| Crystal | Symmetry | Method | ΔHf [eV atom⁻¹] |
|---|---|---|---|
| CaAg2Ga3 | P6/mmm | LDA | -0.32 |
| Ba2LuPO6 | Fm-3m | LDA | -3.16 |
| MgGeN2 | I-42d | r2SCAN+D3(BJ)-ATM | -0.75 |
| CsLiHgSe2 | I-4m2 | PBEsol | -0.92 |